compound & space group & case & method & remark & result \\
\hline
Cu$_{4}$LiNb & F$\bar{4}$3m & same cell size and shape as NbPdCu$_{4}$ & DFT (r2SCAN) & - & average nearest-neighbour interatomic distance 2.524 Å; average distance from the Li site to its 16 nearest neighbors 2.835 Å \\
GaAl$_{4}$P$_{3}$Se$_{3}$ & Pmm2 & - & DFT (r2SCAN) & - & static relative permittivity 9.2 \\
MnRb$_{2}$I$_{4}$ & I4/mmm & (001) in-plane biaxial strain of -2.25% & DFT (PBEsol) & - & magnetic moment 0.00 μB per atom \\
LaPt2CuSi2 & P-3m1 & on the lattice of LaPt2PdSi2 & OFR2 & - & density of electronic states g(E) within roughly 0.2 eV on either side of the Fermi level 0.521 states/eV per atom \\
CuPdScGe$_{2}$ & I$\bar{4}$m2 & - & SevenNet-l3i5 (machine-learned potential) & - & ΔE$_{f}$ -0.52 eV atom⁻¹ \\
PtSr$_{4}$ & P2/m & - & rev-vdW-DF2 & - & ΔE$_{f}$ -0.43 eV atom⁻¹ \\
ordered Hf$_{0.5}$Zr$_{1.5}$Pt & P4mm & - & MS-B86bl & - & density of electronic states g(E) within roughly 0.2 eV on either side of the Fermi level 0.534 states/eV per atom \\
Al$_{2}$In$_{2}$NP$_{3}$ & Pmm2 & [010] axis strained by +3%, remaining dimensions unchanged & DFT (PBEsol) & without LO-TO splitting & highest optical phonon frequency at Γ 615 1/cm \\
Mg2RuGa3 & R-3m & -2% biaxial strain in the (0001) plane & SevenNet-l3i5 (machine-learned potential) & - & V/N 16.4 Å³ per atom \\
TaZrLaO$_{6}$ & P$\bar{3}$1c & - & DFT (PBEsol) & - & V/N 14.2 Å³ per atom \\
InMnAgS$_{3}$ & P1 & (001) plane strained biaxially by +2%, remaining dimensions unchanged & SevenNet-l3i5 (machine-learned potential) & - & frequency of the highest optical mode at Γ in the computed cell 293.7 1/cm; E$_{strained}$ − E$_{unstrained}$ 6.885 meV/atom; mean biaxial stress (tension positive) 2.206 GPa \\
SrTiF$_{6}$ (strontium hexafluorotitanate) & R$\bar{3}$m & (0001) in-plane biaxial strain of -1.5% & DFT (r2SCAN) & - & perpendicular strain ε$_{⊥}$ along the (0001) normal 0.824 % \\